Simulation summary

Cd3 S2 Te1 (Cm, No. 8) (P1 atomic arrangement) was studied in DFT (r2SCAN), where its relative energy E_rel (reference: Imm2 ordering) equals 11.93 meV per atom.

Within SCAN, Li2 Sn1 Te3 (Cm, No. 8) (Cm atomic arrangement) (remark: doubtful: it includes the strain energy of another functional's geometry) is found to have a relative energy E_rel (reference: Imm2 ordering) of 77.19 meV per atom.

Within hybrid DFT (HSE06), Cd2 Mg1 O5 Zn2 (P1, No. 1) (P1 atomic arrangement) is found to have a relative energy E_rel (reference: Imm2 ordering) of 4.191 meV per atom.

Ag3 Pd5 (C2/m, No. 12) (C2/m-ordered, unlike-pair fraction 54%) was studied in rev-vdW-DF2 (remark: doubtful: it includes the strain energy of another functional's geometry), where its relative energy E_rel (reference: Imm2 ordering) equals -0.336 meV per atom.